At the RPBE ΔSCF on r2SCAN+rVV10 geometries level, a surface Mo atom (bonded to H and 10 Mo, and to 2 C of the adsorbate; 0.1 Å above the adsorbate-free surface's top heavy atom) beside intact adsorbed (2,4-dimethylpentadienyl)(ethylcyclopentadienyl)ruthenium on pristine Mo(110) (surface concentration Γ = 0.89 nm⁻²) (remark: its lab check passed, but had no case like this; partly dissociated, with a bond stretched by over 18%) shows a Mo 3d5/2 BE (vs. E_F, one-point calibration to experiment) of 227.90 eV and a Mo 3d5/2 relative binding energy (substrate line set to zero) of 0.00 eV.